Computed values

According to r²SCAN, Mg on Zr's site next to Si on Zr's site in monoclinic ZrO2 [P21/c] (charge -2, C1 symmetry, local vibrational mode: the 3rd highest of 3, mainly a stretch of O-Si) (remark: the structure may be metastable in r2SCAN) has a fraction of the mode's kinetic energy on one O atom 1.65 Å from the defect Si atom of 0.52, a fraction of the mode's kinetic energy on one O atom 1.64 Å from the defect Si atom of 0.20, a KE(defect Si)/KE(mode) of 0.19 and a fraction of the mode's kinetic energy on one O atom 1.72 Å from the defect Si atom of 0.02.
According to r²SCAN, an O atom (bonded to 2 In and 2 Zn; 3.24 Å from the defect) at an O vacancy with one H 2.6 Å away (charge +1; as H on metal; the missing O was bonded to 1 In and 3 Zn; the metals nearest to the vacant site are Zn at 2.4 Å, Zn at 2.6 Å, Zn at 2.7 Å, In at 2.9 Å and Zn at 3.1 Å) in amorphous In-Zn oxide (In:Zn = 1:5) (remark: not checked against measurements; a learned potential made the glass; includes a lasting rearrangement of the glass; without the cell's charged background, about 0.2 eV higher per unit of positive charge; with the core hole its sign may differ) has an O 1s binding energy shift in the initial-state approximation, relative to the O mean in the pristine film of 0.43 eV and a ΔEB(O 1s, initial state) with respect to the same site in the defect-free cell of 0.14 eV.